DFT results

## KSc₂AsS₂ (space group P3̄m1)
r2SCAN+rVV10 results
bulk modulus: 65 GPa

## Ra₂GeO₄ (space group Cmce)
r²SCAN results
bulk modulus: 73 GPa

## InAlSiS₄ (space group I222)
r²SCAN results
hole self-trapping energy: 0.17 eV
depth of the self-trapped hole's level: 0.93 eV

## BaSiP₂ (space group C2/c)
HSE results
theoretical least direct gap: 1.45 eV
theoretical band gap with spin-orbit coupling: 1.43 eV

## monoclinic ZrO2 (space group P21/c)
r²SCAN results
shear modulus: 92 GPa
Young's modulus: 237 GPa
measured: shear modulus 96.3 GPa (monoclinic, polycrystal, 298 K), Young's modulus 240 GPa (monoclinic, ceramic)

## Sc₄HfSiO₄(AsO₄)₄(101) surface (space group Imma)
r²SCAN results
surface energy: 1.0 J/m²

## LiGdAg₃Ir₃(SO₄)₈ (space group P1̄)
r²SCAN results
remark: the magnetic order is undecided
net magnetic moment: 0.1 μB per atom

## Nb₆SiS₁₄ (space group P1)
r2SCAN+rVV10 results
volume: 20 Å³ per atom

## Ag₁₄Hg₇RuSi₆O₂₈ (space group C2)
r²SCAN results
remark: the magnetic order is undecided
largest atomic moment: 0.41 μB
magnetisation: 0.01 T
size of the spin polarisation at Fermi level: 2 %
lead of parallel spins over the best other order: 0.0 meV per magnetic atom

## LaRu₂Si (space group I4₁/amd)
r2SCAN+rVV10 results
formation energy: -0.6 eV per atom

## LiSr₄BiTe₃ (space group Pmmn)
r²SCAN results
formation energy: -1.7 eV per atom

## CaCu2TiO4 (space group C2/c)
the study of doping limits (r2SCAN, against HSE06's band edges) results
p-type doping limit above the valence-band top: 0.03 eV
n-type doping limit below the conduction-band bottom: 1.41 eV